Calculated properties

Crystal & Space group & Case & Method & Remark & Result & observed \\
\hline
zircon-type LuVO4 & I41/amd & - & DD-RSH-CAM+SOC & - & calculated smallest direct gap 6.084 eV & band gap = 3.8 eV (single crystal) \\
trigonal BaCaAu₂Ag₂ & P3̄m1 & at 2 GPa & DFT (PBEsol) & - & volume 23.9 Å³ per atom & - \\
monoclinic CsNaZnO₂ & C2/c & - & r2SCAN meta-GGA & - & lowest optical phonon at the zone centre (negative if imaginary) 56.58 cm⁻¹ & - \\
Sc2Cu2Zn & Immm & - & MS-PBEl & - & density of states within about 0.2 eV of the Fermi level 0.763 states/eV per atom & - \\
rhombohedral Mg₂Cd₃S₃Te₂ & R3m & [112̄0] axis strained uniaxially by -0.8% & PET-OMat-S+D3(BJ) (machine-learned potential) & - & volume 27.7 Å³ per atom & - \\
ZnSiN2 & R3m & - & r2SCAN meta-GGA & - & volume 10.5 Å³ per atom & - \\
Li6NO5I & F-43m & - & DD-r2SCANH & - & calculated band gap 7.50 eV & - \\
AgSn2 & P63/mmc & - & DFT-LDA & - & density of states within about 0.2 eV of the Fermi level 0.401 states/eV per atom & - \\
trigonal NbMoAs₂ & P3m1 & - & DFT (PBEsol) & - & energy of formation -0.49 eV per atom & - \\
cubic Hf₃TaC & Pm3̄m & - & LDA+SOC & - & volume 17.2 Å³ per atom & - \\
Pt2AsP3 & P21 & - & HSE06 hybrid DFT & - & calculated band gap 1.40 eV & - \\
cubic LiPdGa₂ & Fm3̄m & - & r2SCAN meta-GGA & - & energy of formation -0.52 eV per atom & - \\
trigonal Cr₂MoVN₄ & P3m1 & - & HSE06 hybrid DFT & without LO-TO splitting & top optical phonon 658 cm⁻¹ & - \\
KRbGeAs2 & Ima2 & - & rSCAN & doubtful: it includes the strain energy of another functional's geometry & energy of mixing from Rb2GeAs2 and K2GeAs2 in the Ibam structure 3.383 meV/atom & - \\
tetragonal Ru₃Pt₂Ni & P4/mmm & - & optB86b-vdW & - & volume 13.7 Å³ per atom & - \\
trigonal HfTiVN₃ & P3m1 & -0.8% equibiaxial strain in (0001) & DFT (PBEsol) & without LO-TO splitting & top optical phonon 598 cm⁻¹ & - \\